Simulation summary

DFT-r2SCAN gives a neutral native F interstitial in monoclinic CaZn₃F₈ in Cm, monoclinic (36-atom cell) a maximum spin magnetic moment on a single atom of 0.085 Bohr magnetons.

DFT (LDA) predicts that cubic K₂MnCl₆ in Fm3̄m, cubic has a maximum spin magnetic moment on a single atom of 2.792 Bohr magnetons.